First-principles data

[r²SCAN] tetragonal Sn₂InMg₉ (space group P4/mmm), lead incorporated on the indium sublattice (Pb_{In}), 1 in 4: ΔE_sub = 0.07 eV
[SCAN+rVV10] tetragonal ordered LaZr₀.₅Ti₀.₅Si (space group P4̄m2): cell volume per atom = 23.6 Å³ per atom
[LAK] cubic Ag₆SbAsO₈ (space group P23) (remark: doubtful: the cell and its end members may not have kept one structure): ΔH_mix relative to Ag₃AsO₄ (P4̄3n) and Ag₃SbO₄ (P4̄3n) = 4.051 meV per atom
[r²SCAN] α-tungsten(VI) oxide (space group P4/nmm): G_VRH = 99.91 GPa, aggregate Young's modulus Y (VRH) = 252.2 GPa, elastic stiffness coefficient c11 = 361.6 GPa, elastic stiffness coefficient c12 = 207.6 GPa, elastic stiffness coefficient c13 = 94.43 GPa, elastic stiffness coefficient c44 = 62.09 GPa
[r²SCAN] cubic trinickel silicide (space group Pm3̄m), cadmium incorporated on the silicon sublattice (Cd_{Si}), 1 in 8: density of states N(E) averaged over approximately E_F ± 0.4 eV = 0.752 states/eV per atom
[PBEsol] hexagonal CrZrGe (space group P6̄2m): elastic stiffness coefficient c13 = 110.7 GPa, elastic stiffness coefficient c33 = 187.0 GPa, elastic stiffness coefficient c44 = 117.8 GPa, highest spin magnetic moment among all atomic sites = 1.786 Bohr magnetons, ν_VRH = 0.252, polycrystalline longitudinal sound velocity = 5.998 km/s
[PBEsol] tetragonal MgBa₅ (space group P4/mmm): elastic stiffness coefficient c33 = 10.67 GPa, elastic stiffness coefficient c44 = 10.28 GPa, ν_VRH = 0.227, polycrystalline longitudinal sound velocity = 2.181 km/s, aggregate shear-wave velocity V_S = 1.296 km/s, elastic Debye temperature θ_D = 114.3 K
[HSE06] tetragonal InZr₂Mg(100) surface (space group I4/mmm), 6.5 Å film: work function φ = 3.72 eV
[r²SCAN] tetragonal AgAu₂ (space group I4/mmm): density of states N(E) averaged over approximately E_F ± 0.2 eV = 0.287 states/eV per atom, average electron speed at the Fermi level = 11.52 10⁵ m/s
[PBEsol] Ru4Ir4Co, (100) film, about 8 Å thick (on the ordered crystal's own axes), with Rh for the outermost Ir: work function φ = 4.44 eV
[PBEsol] SrZnCl4 (space group I41/a): formation energy per atom = -1.86 eV atom⁻¹
[HISS] Mg2ScTaO6 (space group R3): calculated largest E_g near the Fermi energy = 7.089 eV, calculated gap between the highest occupied and lowest unoccupied levels = 7.089 eV